* polar orthorhombic (Pca21) HfO2 with Y on 6.25% of the cation sites, compensating vacancies on 1.56% of the O sites and uncompensated vacancies on 3.12% of the O sites, stress-free, one quasi-random Hf30Y2O61 cell: HSE06 (remark: not checked against measurements; an electronic state is unsure) Hill bulk modulus 207 GPa, Hill shear modulus 106 GPa
* atomic Cl adsorbed on bare cubic TaN(100), distorted, surface coverage 0.65 /nm²: rev-vdW-DF2 (remark: the thin slab distorts; the surface is metastable, as it has a lower form) shortest bond from adsorbate Cl to surface Ta 2.40 Å
* amorphous In-Ga-Zn-O (In:Ga:Zn = 1:1:2), In atom (bonded to 6 O; 3.55 Å from the defect) at an O vacancy holding two H (charge +2; as one H on metal and a hydroxyl; the missing O was bonded to 2 In and 2 Zn; nearest metals In at 2.0 Å, Zn at 2.5 Å, In at 2.8 Å, Zn at 3.1 Å and Zn at 3.5 Å): LAK on r²SCAN geometries (remark: such values missed their lab check, which had only other elements; a learned potential made the glass) quadrupole coupling C_Q of ¹¹⁵In -177 MHz
* Ge(100)-(2×1), with one OH and one H on each dimer, and every OH on the same side of the row, C atom (in C6H18HfN3; bonded to 3 H and N; one of 6 alike) of the adsorbed product of the step O-H* + Hf(NMe2)4 → O-Hf(NMe2)3* + HNMe2, coverage 0.78 per nm²: PBEsol ΔSCF on r²SCAN+rVV10 geometries (remark: its lab check passed, but had no case like this; the product may have lower forms) core-level C 1s binding energy (from the vacuum level of the adsorbate-free surface, calibrated to one measured line) 290.21 eV
* H-terminated Si$_{0.5}$Ge$_{0.5}$(100)-(2×1) (one H per dimer atom), F atom (bonded to Si of the surface) of reacted XeF2 (split into Xe (with no bond to the surface), F (on Si) and F (on Ge)), at a coverage of 0.82/nm²: HSE06 ΔSCF on r²SCAN+rVV10 geometries (remark: not checked against measurements; one random arrangement of the alloy; other products may be lower) core-level F 1s binding-energy shift (relative to F bonded to Xe in gaseous XeF2) -0.85 eV
* initially bare rutile TiO2(110), after replacing 3.5 O per nm² by 2 F each, 1.15 nm² cell: r²SCAN+rVV10 (remark: from a provisional projection; sensitive to the slab's thickness) mean ICOHP of the intact back bonds to O before the modification (surface Ti bonded to 1 F of the added atoms) -4.24 eV, mean ICOHP of the intact back bonds to O after the modification (surface Ti bonded to 1 F of the added atoms) -3.97 eV
* the gas-phase silylation TiBr4 + SiH4 → Ti(SiH3)Br3 + HBr: ωB97M-V//ωB97X-D3(BJ) (remark: not checked against measurements) reaction enthalpy at 298 K 144.8 kJ/mol, Gibbs energy of reaction at 100 °C and 1 bar 136.3 kJ/mol, Gibbs energy of reaction at 200 °C and 1 bar 134.0 kJ/mol, Gibbs energy of reaction at 300 °C and 1 bar 131.5 kJ/mol, Gibbs energy of reaction at 400 °C and 1 bar 128.9 kJ/mol
* NH/TiN(111) (1 ML, bulk-continuation N sites), N atom (in C6H18HfN3; bonded to 2 C and Hf; accepting an H bond from N; one of 3 alike) of the adsorbed product of the step N-H* + Hf(NMe2)4 → N-Hf(NMe2)3* + HNMe2, at a coverage of 1.08/nm²: PBEsol ΔSCF on r²SCAN+rVV10 geometries (remark: its lab check passed, but had no case like this; an idealized termination; the product may have lower forms; the hole is probably overscreened in this small cell) core-level N 1s binding energy (from the Fermi level, calibrated to one measured line) 398.10 eV, core-level N 1s binding-energy shift (relative to the substrate's own line) 0.66 eV
* gas-phase dissociative electron attachment e⁻ + NiCl2(py) → NiCl(py)⁻ + Cl, py: pyridine: B2GP-PLYP-D3(BJ)//ωB97X-D3(BJ) (remark: not checked against measurements) thermochemical threshold energy at 0 K 1.93 eV
* zinc-blende GaAs (F-43m), Rh on Ga's site: HSE06 distance from the Rh atom to its nearest neighbour, As (charge +1) 2.39 Å, displacement of the Rh atom from the lattice site (charge +1) 0.01 Å, distance from the Rh atom to its nearest neighbour, As (charge 0) 2.35 Å, displacement of the Rh atom from the lattice site (charge 0) 0.26 Å, distance from the Rh atom to its nearest neighbour, As (charge -1) 2.37 Å, displacement of the Rh atom from the lattice site (charge -1) 0.16 Å
* O vacancy near the amorphous Al$_{2}$O$_{3}$/β-Ga$_{2}$O$_{3}$($\bar{2}$01) interface, d = 1.9 Å from interface 2 into a-Al$_{2}$O$_{3}$, local coordination 3 × Al: HSE06 (remark: one site in one model; one charge is only metastable; a lower structure may be missing; this method missed its lab check) transition level above valence band of amorphous Al2O3 (+2/0) 3.90 eV, transition level below conduction band of amorphous Al2O3 (+2/0) 1.54 eV
* reaction Rh(C2H4)2(Cp)* → Rh(cyclo[CCHCHCHCH])(C2H4)2* + H* on Si-terminated MnP-type RhSi(011) (axes b < a < c): r²SCAN+rVV10//rev-vdW-DF2 (remark: the same calculation in rev-vdW-DF2 missed its lab check) activation barrier from the adsorbed reactant 0.63 eV, energy of the transition state relative to the gas-phase reactant -0.50 eV